Compound & Space group & Method & Remark & Formation enthalpy [eV/atom] & expt. \\
\hline
HfSnSe3Te & P3m1 & LDA & - & -0.7 & - \\
FeGa & Pm-3m & GGA-PBEsol & - & -0.1 & - \\
Ti2ZrNbGe2Si6 & C222 & r2SCAN+D3(BJ)-ATM & - & -0.5 & - \\
NaCl-type SnSe & - & r²SCAN & doubtful: it includes the strain energy of another functional's geometry & -0.4 & SnSe (SOL-B): formation enthalpy -22.6 kcal/mol, or -0.49 eV/atom (298 K) \\